DFT results

crystal  symmetry  functional  result
hexagonal Ta₄VN₅  P6̄m2  WC  D(E) averaged from about 0.2 eV below to about 0.2 eV above EF 0.070 states/eV per atom
orthorhombic Ba₃Ti₂SnO₉  Cmmm  r2SCAN+D3(BJ)-ATM  calculated Eg 2.71 eV